Relaxed structures from a DFT study of these cases:
- a C vacancy with added H near the interface of SiO2 on the polar faces of 4H-SiC
- a C vacancy near the interface of SiO2 on the polar faces of 4H-SiC

They can include metastable forms and reference structures, such as a clean host or a free molecule. Learned potentials proposed many of the starting structures, and made any amorphous part.

A periodic cell (C90H9O63Si120, charge +3), relaxed in r2SCAN:
282
Lattice="11.0972 0 0 -0.4268 11.089 0 -0.8096 0.6209 25.9901" pbc="T T T"
C 4.059 4.636 0.493
C 4.927 1.635 0.637
C 3.17 7.626 0.614
C 7.957 1.04 0.725
C 1.882 2.382 0.746
C 0.968 5.302 0.711
C 6.157 6.865 0.687
C 8.274 9.026 0.693
C 2.315 10.56 0.746
C 10.847 0.112 0.752
C 10.008 3.05 0.776
C 7.03 3.89 0.768
C 9.181 6.066 0.805
C 0.18 8.29 0.791
C 5.3 9.816 0.773
Si 2.751 5.855 1.139
Si 3.622 2.901 1.202
Si 7.032 10.32 1.242
Si 6.59 2.174 1.32
Si 5.734 5.133 1.265
Si 7.851 7.322 1.33
Si 4.875 8.084 1.306
Si 1.894 8.818 1.316
Si 4.029 11.043 1.336
Si 1.454 0.66 1.352
Si 0.6 3.579 1.356
Si 8.736 4.316 1.368
Si -0.227 6.586 1.413
Si 9.979 9.499 1.354
Si 9.631 1.364 1.474
C 2.747 5.844 3.115
C 1.463 0.668 3.248
C 6.591 2.153 3.23
C 3.614 2.899 3.152
C 5.727 5.115 3.184
C 7.874 7.32 3.226
C 4.877 8.071 3.205
C 1.901 8.804 3.22
C 7.031 10.312 3.185
C 4.032 11.035 3.235
C 9.597 1.388 3.325
C 0.615 3.608 3.251
C 8.733 4.356 3.258
C -0.223 6.572 3.279
C 9.997 9.521 3.25
Si 6.171 0.428 3.827
Si 3.176 1.178 3.819
Si 5.303 3.394 3.799
Si 2.334 4.129 3.788
Si 7.437 5.598 3.829
Si 4.444 6.343 3.796
Si 1.494 7.071 3.828
Si 6.59 8.57 3.813
Si 3.602 9.3 3.831
Si 0.207 1.896 3.897
Si 8.298 2.634 3.86
Si 10.446 4.846 3.867
Si 9.581 7.804 3.867
Si 0.615 10.024 3.856
Si 8.725 10.748 3.877
C 3.176 1.171 5.747
C 5.301 3.395 5.734
C 2.333 4.13 5.724
C 7.442 5.599 5.739
C 4.45 6.346 5.72
C 1.493 7.071 5.741
C 6.587 8.568 5.732
C 3.603 9.292 5.746
C 6.168 0.426 5.764
C 0.195 1.897 5.79
C 8.293 2.636 5.78
C 10.445 4.85 5.761
C 9.585 7.806 5.765
C 0.62 10.027 5.768
C 8.723 10.754 5.775
Si 6.573 2.164 6.275
Si 3.594 2.898 6.319
Si 8.736 4.376 6.343
Si 5.729 5.13 6.33
Si 7.868 7.332 6.347
Si 4.023 11.009 6.317
Si 1.47 0.662 6.382
Si 9.58 1.387 6.372
Si 0.633 3.627 6.364
Si 2.761 5.847 6.365
Si -0.215 6.58 6.356
Si 4.886 8.065 6.352
Si 1.9 8.792 6.371
Si 10.01 9.527 6.385
Si 7.022 10.272 6.379
C 8.761 4.367 8.24
C 5.728 5.123 8.236
C -0.204 6.58 8.247
C 7.866 7.331 8.239
C 1.477 0.665 8.292
C 9.577 1.389 8.261
C 6.579 2.105 8.312
C 3.599 2.892 8.275
C 0.647 3.625 8.26
C 2.766 5.833 8.282
C 4.885 8.062 8.265
C 1.905 8.785 8.278
C 10.013 9.532 8.284
C 7.016 10.27 8.289
C 4.014 10.962 8.268
Si 4.781 1.584 8.669
Si 7.056 3.996 8.817
Si 9.18 6.134 8.831
Si 7.918 0.865 8.928
Si 1.889 2.392 8.921
Si 10.052 3.099 8.856
Si 4.039 4.617 8.916
Si 1.056 5.346 8.913
Si 6.17 6.851 8.89
Si 3.189 7.56 8.917
Si 0.197 8.296 8.903
Si 8.307 9.036 8.908
Si 5.322 9.762 8.918
Si 2.299 10.498 8.91
Si -0.664 11.256 8.911
H 6.28 2.466 9.349
C 10.063 3.088 10.723
C 6.98 3.849 10.683
C 9.165 6.12 10.684
C 7.867 0.919 10.84
C 1.926 2.395 10.832
C 4.056 4.59 10.828
C 1.056 5.341 10.83
C 6.168 6.836 10.793
C 3.198 7.562 10.832
C 0.196 8.298 10.799
C 8.296 9.046 10.808
C 5.313 9.803 10.827
C 2.329 10.532 10.802
C -0.671 11.272 10.809
Si 8.768 4.363 11.128
Si 1.462 0.669 11.438
Si 5.772 5.11 11.423
Si -0.253 6.565 11.42
Si 7.887 7.301 11.414
Si 1.892 8.78 11.446
Si 10.014 9.538 11.422
Si 9.611 1.428 11.494
Si 0.607 3.634 11.487
Si 2.754 5.847 11.485
Si 4.896 8.049 11.496
Si 7.029 10.265 11.479
Si 3.989 10.884 11.549
Si 6.75 2.21 11.564
Si 3.526 2.972 11.586
C 8.733 4.332 12.848
C 1.476 0.676 13.28
C 5.817 5.08 13.287
C -0.286 6.535 13.317
C 7.901 7.269 13.303
C 1.877 8.797 13.312
C 10.017 9.558 13.285
C 6.613 2.174 13.42
C 0.564 3.625 13.426
C 2.784 5.859 13.382
C 4.92 8.055 13.425
C 7.022 10.277 13.351
C 4.021 10.987 13.414
C 9.586 1.451 13.458
C 3.586 2.917 13.488
Si 7.638 5.444 13.83
Si 8.381 2.887 13.938
Si 10.197 4.801 13.879
Si 1.415 7.074 13.932
Si 9.595 7.818 13.884
Si 0.613 10.044 13.921
Si 6.174 0.41 14.007
Si 3.151 1.14 13.997
Si 0.232 1.873 14.032
Si 5.348 3.428 14.008
Si 4.555 6.3 13.962
Si 6.667 8.52 14.003
Si 8.734 10.769 13.971
Si 2.226 4.214 14.091
Si 3.547 9.19 14.079
C 8.721 4.42 15.179
H 1.258 7.149 15.377
O 9.536 7.948 15.505
O 6.037 0.438 15.602
O 2.962 1.015 15.613
O 5.515 3.632 15.62
O 4.806 6.162 15.574
O 6.991 8.561 15.621
O 0.667 10.221 15.555
O 8.732 10.515 15.59
O 0.452 1.672 15.674
O 1.969 4.487 15.687
O 3.318 8.931 15.675
Si 8.487 9.006 16.183
Si 1.534 0.545 16.271
H 8.702 4.455 16.266
Si 5.184 4.919 16.572
Si 2.381 5.131 17.146
O 2.432 6.746 17.103
Si 6.225 0.738 17.184
H 10.449 1.847 17.196
Si 3.074 8.24 17.162
O 7.459 1.769 17.305
O 3.863 4.559 17.416
O 6.273 5.287 17.685
O 8.759 8.958 17.738
O 4.887 1.444 17.769
O 4.545 8.164 17.797
O 6.086 10.381 17.861
O 1.229 11.508 17.858
O 10.01 1.515 17.987
O 2.082 9.113 18.082
Si 8.597 2.151 18.403
O 1.482 4.565 18.352
O 8.719 3.776 18.499
O 8.952 6.476 18.698
Si 5.58 9.053 18.66
Si 8.392 7.974 18.975
Si 1.469 10.322 18.981
O 6.779 8.051 19.059
Si 4.557 2.207 19.174
O 2.996 2.598 19.283
Si 5.896 5.032 19.296
O 5.499 3.474 19.415
Si 8.717 5.069 19.487
Si 1.879 3.684 19.683
O 0.044 10.014 19.652
O 8.124 1.454 19.783
H 4.839 5.923 19.762
O 4.84 9.551 19.985
O 0.533 2.965 20.22
O 7.249 5.218 20.157
O 2.495 10.659 20.201
O 4.963 1.153 20.318
O 9.044 8.574 20.307
O 9.827 4.858 20.629
Si 4.051 10.754 20.697
Si 10.08 9.697 20.833
O 2.431 4.649 20.889
Si 8.652 1.168 21.283
Si -0.515 3.59 21.305
O 9.238 10.991 21.31
O 9.503 2.479 21.73
O 1.047 6.706 21.75
O -0.226 9.046 22.088
O 7.342 0.926 22.223
Si 1.64 5.255 22.177
O 4.518 10.645 22.243
O 0.403 4.222 22.507
Si 0.191 7.647 22.751
Si 5.618 11.514 23.073
O 9.959 6.807 23.196
O 2.524 5.524 23.51
O 5.216 1.563 23.835
O 8.818 4.468 24.096
O 1.134 7.917 24.051
O 4.111 3.704 24.218
O 9.763 2.037 24.311
O 5.087 5.987 24.308
O 3.938 8.182 24.259
O 6.685 8.243 24.269
O 2.394 10.121 24.327
O 8.709 10.373 24.326
O 6.155 10.655 24.325
O -0.004 11.235 24.326
O 2.609 1.594 24.363
Si 9.586 5.882 24.455
Si 3.68 5.181 24.585
Si 4.068 2.206 24.731
Si 2.441 8.562 24.743
Si 5.324 7.514 24.797
Si 7.317 9.668 24.82
Si 1.497 11.321 24.882
Si 9.629 11.627 24.866
Si 8.791 3.126 25.027
O 7.44 2.142 25.323
O -0.1 5.653 25.278
O 8.554 6.773 25.352
H 0.99 3.014 25.639
H 6.252 4.499 25.662
H -0.649 8.862 25.685
H 4.458 10.448 25.67

A periodic cell (C90H9O63Si120, charge +4, net moment 1 μB), relaxed in r2SCAN:
282
Lattice="11.0972 0 0 -0.4268 11.089 0 -0.8096 0.6209 25.9901" pbc="T T T"
C 4.051 4.634 0.492
C 4.926 1.634 0.636
C 3.174 7.626 0.607
C 10.852 0.109 0.745
C 7.959 1.036 0.715
C 1.883 2.382 0.742
C 0.948 5.278 0.683
C 6.171 6.857 0.684
C 8.284 9.026 0.687
C 2.32 10.563 0.74
C 10.005 3.036 0.763
C 7.023 3.882 0.761
C 9.2 6.037 0.763
C 0.192 8.291 0.783
C 5.304 9.815 0.767
Si 3.622 2.899 1.211
Si 2.761 5.871 1.153
Si 7.029 10.322 1.246
Si 6.584 2.168 1.326
Si 5.731 5.132 1.273
Si 7.848 7.346 1.343
Si 4.88 8.089 1.311
Si 1.906 8.829 1.322
Si 4.031 11.045 1.34
Si 1.456 0.658 1.356
Si 0.588 3.559 1.367
Si 8.73 4.293 1.369
Si -0.217 6.621 1.436
Si 9.982 9.508 1.36
Si 9.63 1.354 1.477
C 2.744 5.844 3.111
C 1.466 0.668 3.246
C 6.592 2.15 3.227
C 3.615 2.898 3.152
C 0.614 3.608 3.248
C 8.733 4.355 3.249
C 5.726 5.112 3.183
C 7.882 7.316 3.222
C 4.88 8.069 3.203
C 1.904 8.806 3.218
C 10.002 9.521 3.248
C 7.034 10.31 3.182
C 4.035 11.034 3.234
C 9.598 1.387 3.322
C -0.224 6.572 3.275
Si 6.171 0.428 3.838
Si 3.179 1.177 3.829
Si 5.304 3.39 3.809
Si 2.336 4.126 3.795
Si 7.436 5.594 3.834
Si 4.446 6.342 3.803
Si 1.501 7.078 3.837
Si 6.589 8.572 3.82
Si 3.606 9.303 3.84
Si 0.208 1.893 3.903
Si 8.296 2.63 3.868
Si 10.444 4.841 3.871
Si 9.581 7.812 3.88
Si 0.619 10.028 3.864
Si 8.726 10.749 3.883
C 3.178 1.17 5.748
C 5.303 3.392 5.735
C 2.336 4.128 5.723
C 7.443 5.599 5.736
C 4.45 6.345 5.718
C 1.493 7.071 5.739
C 6.589 8.567 5.729
C 3.605 9.294 5.747
C 6.17 0.427 5.766
C 0.196 1.897 5.788
C 8.292 2.635 5.778
C 10.446 4.85 5.757
C 9.586 7.806 5.765
C 0.621 10.027 5.768
C 8.724 10.754 5.774
Si 6.572 2.164 6.3
Si 3.598 2.894 6.334
Si 8.737 4.374 6.346
Si 5.729 5.128 6.334
Si 4.025 11.012 6.334
Si 1.472 0.663 6.388
Si 9.581 1.388 6.377
Si 0.635 3.626 6.369
Si 2.761 5.845 6.37
Si -0.214 6.579 6.362
Si 7.868 7.331 6.353
Si 4.886 8.065 6.357
Si 1.902 8.793 6.377
Si 10.012 9.529 6.392
Si 7.023 10.273 6.385
C 8.764 4.368 8.236
C 5.728 5.124 8.234
C -0.203 6.58 8.245
C 7.867 7.331 8.238
C 1.477 0.665 8.292
C 9.578 1.389 8.26
C 6.58 2.101 8.306
C 3.602 2.889 8.278
C 0.646 3.626 8.258
C 2.766 5.833 8.28
C 4.886 8.061 8.263
C 1.905 8.783 8.277
C 10.013 9.532 8.284
C 7.017 10.269 8.289
C 4.014 10.965 8.271
Si 4.779 1.581 8.738
Si 7.06 4.004 8.818
Si 9.182 6.135 8.834
Si 7.919 0.865 8.93
Si 1.89 2.393 8.923
Si 10.053 3.099 8.858
Si 4.038 4.615 8.918
Si 1.056 5.345 8.916
Si 6.17 6.852 8.894
Si 3.189 7.559 8.92
Si 0.198 8.296 8.906
Si 8.307 9.036 8.912
Si 5.321 9.762 8.92
Si 2.3 10.497 8.912
Si -0.664 11.256 8.914
H 6.303 2.492 9.337
C 10.062 3.088 10.722
C 6.981 3.852 10.68
C 9.166 6.121 10.683
C 7.869 0.918 10.838
C 1.922 2.396 10.831
C 4.055 4.593 10.827
C 1.055 5.341 10.829
C 6.169 6.835 10.792
C 3.198 7.562 10.831
C 0.195 8.297 10.799
C 8.296 9.045 10.808
C 5.315 9.799 10.826
C 2.326 10.53 10.801
C -0.671 11.271 10.808
Si 8.77 4.365 11.13
Si 1.461 0.669 11.44
Si 5.771 5.111 11.425
Si -0.253 6.566 11.424
Si 7.886 7.301 11.417
Si 1.889 8.778 11.449
Si 10.014 9.538 11.424
Si 9.613 1.428 11.497
Si 0.604 3.635 11.49
Si 2.752 5.849 11.488
Si 4.897 8.047 11.499
Si 7.029 10.265 11.481
Si 3.985 10.869 11.546
Si 6.768 2.215 11.563
Si 3.512 2.985 11.586
C 8.732 4.333 12.849
C 1.475 0.677 13.28
C 5.816 5.08 13.286
C -0.288 6.535 13.318
C 7.9 7.268 13.304
C 1.875 8.796 13.312
C 10.016 9.558 13.285
C 6.61 2.174 13.414
C 0.562 3.626 13.426
C 2.782 5.859 13.382
C 4.92 8.055 13.425
C 7.021 10.277 13.351
C 4.02 10.989 13.407
C 9.585 1.451 13.457
C 3.586 2.916 13.481
Si 7.636 5.444 13.832
Si 8.38 2.887 13.939
Si 10.196 4.801 13.881
Si 1.414 7.075 13.935
Si 9.594 7.818 13.886
Si 0.612 10.045 13.922
Si 6.173 0.41 14.004
Si 3.149 1.14 13.993
Si 0.231 1.873 14.034
Si 5.346 3.429 14.006
Si 4.554 6.3 13.965
Si 6.666 8.52 14.005
Si 8.733 10.77 13.972
Si 2.222 4.216 14.093
Si 3.545 9.188 14.079
C 8.718 4.419 15.18
H 1.254 7.15 15.379
O 9.535 7.95 15.507
O 6.032 0.443 15.598
O 2.963 1.017 15.609
O 5.512 3.63 15.617
O 4.806 6.16 15.575
O 6.991 8.562 15.622
O 0.668 10.223 15.554
O 8.732 10.517 15.59
O 0.451 1.673 15.673
O 1.966 4.486 15.687
O 3.317 8.931 15.674
Si 8.487 9.009 16.185
Si 1.535 0.547 16.269
H 8.697 4.453 16.266
Si 5.182 4.916 16.572
Si 2.38 5.131 17.147
O 2.43 6.745 17.102
Si 6.224 0.739 17.181
H 10.452 1.844 17.204
Si 3.072 8.239 17.161
O 7.459 1.77 17.3
O 3.861 4.556 17.415
O 6.272 5.284 17.685
O 8.758 8.963 17.74
O 4.888 1.443 17.773
O 4.543 8.165 17.796
O 6.087 10.381 17.855
O 1.23 11.514 17.856
O 10.009 1.515 17.994
O 2.079 9.114 18.078
Si 8.594 2.153 18.399
O 1.481 4.566 18.356
O 8.717 3.777 18.499
O 8.95 6.479 18.697
Si 5.58 9.055 18.655
Si 8.39 7.976 18.974
Si 1.467 10.325 18.974
O 6.777 8.053 19.061
Si 4.556 2.208 19.175
O 2.993 2.594 19.285
Si 5.891 5.034 19.295
O 5.493 3.477 19.422
Si 8.711 5.072 19.482
O 0.04 10.02 19.645
Si 1.878 3.68 19.68
O 8.117 1.458 19.781
H 4.836 5.928 19.762
O 4.843 9.556 19.982
O 0.531 2.967 20.227
O 7.245 5.221 20.157
O 2.489 10.658 20.199
O 4.958 1.157 20.325
O 9.043 8.575 20.309
O 9.82 4.863 20.63
Si 4.045 10.755 20.687
Si 10.075 9.705 20.821
O 2.429 4.64 20.896
Si 8.647 1.172 21.276
Si -0.525 3.593 21.299
O 9.234 10.996 21.312
O 9.495 2.484 21.735
O 1.054 6.71 21.747
O -0.226 9.058 22.082
O 7.342 0.927 22.228
Si 1.634 5.251 22.17
O 4.507 10.643 22.24
O 0.384 4.235 22.512
Si 0.199 7.661 22.73
Si 5.613 11.506 23.059
O 9.959 6.816 23.178
O 2.507 5.517 23.52
O 5.22 1.547 23.85
O 1.134 7.925 24.044
O 8.808 4.464 24.093
O 4.121 3.703 24.221
O 9.764 2.03 24.307
O 5.085 5.984 24.308
O 3.948 8.186 24.26
O 6.712 8.217 24.282
O 2.406 10.125 24.327
O 8.715 10.364 24.325
O 6.15 10.63 24.309
O 0.001 11.227 24.322
O 2.605 1.602 24.363
Si 9.579 5.872 24.404
Si 3.676 5.177 24.576
Si 4.069 2.203 24.726
Si 2.446 8.565 24.729
Si 5.33 7.51 24.789
Si 7.321 9.664 24.808
Si 1.502 11.323 24.874
Si 9.634 11.62 24.856
Si 8.786 3.11 25.016
O 7.435 2.131 25.319
O -0.123 5.724 25.287
O 8.581 6.771 25.361
H 0.991 3.015 25.635
H 6.243 4.488 25.655
H -0.639 8.86 25.677
H 4.463 10.448 25.664

A periodic cell (C90H9O63Si120, net moment 1 μB), relaxed in r2SCAN:
282
Lattice="11.0972 0 0 -0.4268 11.089 0 -0.8096 0.6209 25.9901" pbc="T T T"
C 4.069 4.63 0.492
C 4.936 1.629 0.63
C 3.179 7.618 0.613
C 10.858 0.101 0.744
C 7.968 1.032 0.716
C 1.892 2.374 0.74
C 0.979 5.294 0.714
C 6.167 6.857 0.682
C 8.285 9.018 0.686
C 2.324 10.551 0.739
C 10.02 3.043 0.767
C 7.041 3.884 0.757
C 9.191 6.06 0.8
C 0.19 8.28 0.787
C 5.311 9.808 0.765
Si 3.631 2.893 1.215
Si 2.762 5.848 1.156
Si 6.604 2.168 1.324
Si 5.747 5.125 1.276
Si 7.862 7.314 1.339
Si 4.887 8.077 1.316
Si 1.901 8.81 1.326
Si 7.042 10.312 1.251
Si 4.04 11.034 1.34
Si 1.465 0.652 1.359
Si 0.612 3.571 1.366
Si 8.746 4.312 1.37
Si -0.217 6.578 1.423
Si 9.991 9.49 1.363
Si 9.642 1.354 1.474
C 3.626 2.893 3.142
C 2.759 5.839 3.111
C 1.475 0.659 3.24
C 6.606 2.145 3.212
C 0.625 3.601 3.244
C 8.746 4.355 3.242
C 5.738 5.108 3.177
C 7.884 7.313 3.223
C 4.888 8.063 3.2
C 1.91 8.797 3.215
C 10.008 9.513 3.246
C 7.044 10.303 3.172
C 4.042 11.027 3.219
C 9.614 1.378 3.308
C -0.213 6.566 3.277
Si 6.181 0.42 3.832
Si 3.19 1.171 3.829
Si 5.319 3.384 3.815
Si 2.345 4.123 3.8
Si 7.447 5.588 3.842
Si 4.458 6.334 3.812
Si 1.505 7.065 3.841
Si 6.6 8.565 3.825
Si 3.613 9.294 3.841
Si 0.22 1.888 3.904
Si 8.318 2.629 3.858
Si 10.455 4.838 3.879
Si 9.59 7.797 3.88
Si 0.627 10.018 3.867
Si 8.734 10.744 3.884
C 6.18 0.412 5.723
C 3.189 1.165 5.729
C 8.328 2.633 5.729
C 5.324 3.379 5.712
C 2.346 4.126 5.708
C 7.452 5.59 5.737
C 4.464 6.338 5.722
C 1.503 7.065 5.742
C 6.598 8.561 5.729
C 3.612 9.285 5.731
C 0.212 1.89 5.782
C 10.456 4.845 5.76
C 9.593 7.801 5.765
C 0.629 10.022 5.766
C 8.732 10.75 5.769
Si 6.623 2.144 6.309
Si 3.613 2.894 6.338
Si 4.039 11.005 6.337
Si 1.491 0.661 6.393
Si 9.591 1.392 6.376
Si 0.651 3.622 6.375
Si 8.742 4.358 6.362
Si 5.739 5.105 6.354
Si 2.774 5.835 6.38
Si -0.206 6.572 6.37
Si 7.872 7.322 6.362
Si 4.892 8.063 6.368
Si 1.916 8.79 6.384
Si 10.017 9.526 6.396
Si 7.02 10.276 6.387
C 6.638 2.146 8.163
C 3.614 2.885 8.227
C 8.747 4.357 8.243
C 5.736 5.107 8.245
C -0.202 6.576 8.249
C 7.866 7.331 8.241
C 4.029 10.998 8.22
C 1.486 0.663 8.287
C 9.586 1.392 8.255
C 0.663 3.618 8.259
C 2.777 5.825 8.287
C 4.891 8.07 8.273
C 1.916 8.79 8.28
C 10.013 9.532 8.283
C 7.013 10.287 8.286
Si 4.929 1.647 8.69
Si 7.01 3.857 8.827
Si 9.171 6.113 8.833
Si 7.874 0.931 8.905
Si 1.933 2.386 8.927
Si 10.054 3.105 8.854
Si 4.051 4.574 8.926
Si 1.066 5.337 8.916
Si 6.165 6.833 8.896
Si 3.196 7.554 8.924
Si 0.203 8.297 8.906
Si 8.293 9.05 8.908
Si 5.299 9.807 8.926
Si 2.337 10.52 8.913
Si -0.661 11.264 8.911
H 5.121 1.675 10.15
C 10.066 3.095 10.72
C 7.006 3.866 10.689
C 9.166 6.124 10.686
C 7.845 0.951 10.832
C 1.932 2.38 10.841
C 4.067 4.493 10.846
C 1.062 5.329 10.829
C 6.149 6.848 10.799
C 3.196 7.537 10.834
C 0.186 8.29 10.799
C 8.271 9.058 10.806
C 5.254 9.888 10.846
C 2.297 10.505 10.809
C -0.689 11.272 10.807
Si 8.752 4.359 11.123
Si 1.452 0.661 11.425
Si 5.77 5.084 11.409
Si -0.251 6.556 11.409
Si 7.875 7.304 11.401
Si 1.892 8.777 11.435
Si 9.999 9.54 11.408
Si 9.577 1.436 11.466
Si 0.629 3.608 11.471
Si 2.783 5.784 11.473
Si 4.879 8.099 11.483
Si 6.991 10.309 11.455
Si 6.649 2.237 11.563
Si 3.644 2.729 11.644
Si 3.901 11.09 11.606
C 8.746 4.333 12.851
C 1.483 0.669 13.292
C 5.822 5.073 13.298
C -0.28 6.532 13.311
C 7.901 7.272 13.299
C 1.878 8.788 13.313
C 10.012 9.556 13.279
C 7.014 10.285 13.346
C 9.588 1.45 13.444
C 0.575 3.618 13.427
C 2.791 5.84 13.379
C 4.915 8.056 13.426
C 6.651 2.183 13.482
C 4.006 10.961 13.501
C 3.583 2.911 13.58
Si 7.647 5.44 13.823
Si 8.381 2.885 13.94
Si 10.21 4.796 13.87
Si 4.557 6.294 13.945
Si 1.427 7.061 13.912
Si 9.597 7.813 13.866
Si 0.613 10.036 13.909
Si 8.727 10.777 13.947
Si 6.17 0.42 14.016
Si 3.158 1.135 14.044
Si 0.227 1.866 14.011
Si 5.358 3.415 14.03
Si 6.66 8.527 13.98
Si 2.246 4.189 14.09
Si 3.55 9.2 14.079
C 8.756 4.433 15.18
H 1.273 7.127 15.36
O 9.536 7.947 15.499
O 6.06 0.405 15.63
O 4.779 6.171 15.58
O 6.984 8.564 15.615
O 0.648 10.198 15.559
O 8.731 10.519 15.582
O 2.931 1.005 15.669
O 0.409 1.649 15.676
O 5.541 3.649 15.657
O 1.954 4.496 15.697
O 3.304 8.91 15.689
Si 8.482 9.007 16.152
Si 1.495 0.528 16.264
H 8.745 4.487 16.265
Si 5.175 4.936 16.567
H 10.392 1.777 17.108
Si 2.374 5.13 17.136
Si 6.219 0.741 17.186
O 2.413 6.745 17.151
Si 3.065 8.234 17.155
O 7.445 1.78 17.334
O 3.86 4.572 17.436
O 6.25 5.317 17.708
O 8.738 8.958 17.722
O 4.882 1.46 17.772
O 4.534 8.166 17.815
O 6.07 10.404 17.918
O 1.179 11.496 17.865
O 10.014 1.554 17.971
O 2.09 9.111 18.105
Si 8.598 2.163 18.4
O 1.479 4.564 18.359
O 8.699 3.785 18.533
O 8.937 6.487 18.721
Si 5.561 9.059 18.671
Si 8.376 7.992 18.963
Si 1.462 10.325 18.974
O 6.765 8.064 19.082
Si 4.551 2.215 19.171
O 2.986 2.59 19.302
Si 5.871 5.048 19.302
O 5.478 3.488 19.443
Si 8.692 5.083 19.506
Si 1.873 3.688 19.678
O 0.047 10.002 19.67
O 8.152 1.455 19.788
H 4.819 5.932 19.793
O 4.816 9.538 20.009
O 0.522 2.98 20.228
O 7.223 5.234 20.174
O 2.483 10.681 20.204
O 4.965 1.156 20.313
O 9.027 8.594 20.301
O 9.805 4.872 20.651
Si 4.04 10.763 20.696
Si 10.076 9.695 20.839
O 2.43 4.643 20.894
Si 8.661 1.173 21.289
Si -0.524 3.605 21.312
O 9.25 10.997 21.328
O 9.503 2.487 21.742
O 1.052 6.705 21.749
O -0.239 9.033 22.094
O 7.343 0.93 22.216
Si 1.647 5.255 22.182
O 4.509 10.664 22.245
O 0.403 4.229 22.511
Si 0.194 7.639 22.757
Si 5.621 11.52 23.075
O 9.966 6.793 23.193
O 2.531 5.526 23.51
O 5.229 1.575 23.836
O 1.143 7.912 24.047
O 8.837 4.457 24.087
O 4.095 3.698 24.205
O 2.624 1.575 24.349
O 9.781 2.029 24.307
O 5.089 5.982 24.298
O 3.942 8.172 24.255
O 6.684 8.241 24.26
O 2.395 10.108 24.319
O 8.713 10.371 24.316
O 6.163 10.648 24.309
O 0.005 11.226 24.315
Si 9.595 5.873 24.461
Si 3.682 5.177 24.598
Si 4.072 2.204 24.739
Si 5.33 7.506 24.805
Si 2.448 8.553 24.755
Si 7.324 9.663 24.824
Si 1.505 11.309 24.886
Si 9.64 11.618 24.871
Si 8.808 3.116 25.03
O 7.458 2.131 25.308
O -0.089 5.66 25.274
O 8.555 6.764 25.341
H 0.999 3.007 25.635
H 6.264 4.496 25.653
H -0.642 8.853 25.682
H 4.469 10.437 25.663
